Compound  Space group  Case  Functional  Remark  Polycrystalline transverse sound velocity [km/s]  Debye characteristic temperature from elastic data [K]  lab value
Mn2SeTe  Cm  -  DFT-PBEsol  -  1.273  145.7  -
Ge4 Na2 O9  Pca2_1, #29  -  DFT-PBEsol  -  2.652  382.9  -
Sb2SSe2  Cc  -  DFT-PBEsol  -  1.393  149.6  -
Al2 C1 N1 Ta4  P312, #149  -  PET-OMat-S (machine-learned potential)  -  2.876  392.4  -
Cl1 F3 Pd1 Tl2  Amm2, #38  -  DFT-r2SCAN  -  1.156  138.3  -
Sr2AuSn  Amm2  -  DFT-HSE06  -  1.656  170.8  -
Ag3 Hf1 S4 Tl1  P-43m, #215  -  DFT-HSE06  doubtful: two programs disagree under PBEsol  1.170  130.0  -
Cu1 Ga1 Hg2 S4  Aem2, #39  -  SevenNet-l3i5 (machine-learned potential)  -  1.785  211.0  -
MnB  I41/amd  -  DFT-PBEsol  -  5.157  849.2  MnB (Pnma): Debye temperature = 356 K (calorimetric, low-temperature specific heat)
Al3 Cr1  I4/mmm, #139  -  DFT-r2SCAN  -  4.896  654.0  -
Ca1 Cl6 Cr1  R-3, #148  -  DFT-r2SCAN  -  2.230  256.7  -
Na2MnS2  Ibam  -  DFT-PBEsol  not the ground state  2.302  276.6  -
ordered Cs1.5K0.5AgP  Pm, #6  -  DFT-r2SCAN  -  1.317  136.3  -
Al1 Li1 Sc1 Sn1  Pmmm, #47  lattice parameters set to ScAgAlSn values  DFT-PBEsol  -  3.377  416.0  -
Al3 Co1 Rh2  P4/mmm, #123  -  DFT-PBEsol  -  3.890  554.3  -
Fe1 Ir4 La2 Sn3  P-4m2, #115  -  DFT-PBEsol  -  1.778  218.3  -
Be1 Sb2 Si1  Aem2, #39  -  SevenNet-l3i5 (machine-learned potential)  -  2.374  272.4  -
ordered CoNiGe0.5Si0.5  P4mm, #99  lattice parameters set to Pt2Ni2GeSi values  DFT-r2SCAN  -  2.536  357.6  -
Al1 P1 S2 Se2  P1, #1  -  DFT-HSE06  -  2.240  251.7  -
Al1 Cu4 Ti5  P4/mmm, #123  lattice parameters set to Ti5Ru4Al values  DFT-PBEsol  -  2.463  340.0  -
Ba2SrCdTe4  P2/m  -  DFT-r2SCAN  -  1.656  163.6  -
B2 N1 P1  I-42d, #122  -  DFT-r2SCAN  -  8.573  1366  -
LuZrSi2  Amm2  on the lattice of YLuSi2  DFT-PBEsol  -  2.988  360.4  -
AlGaSSe2  P43  -  PET-OMat-S (machine-learned potential)  -  2.344  252.8  -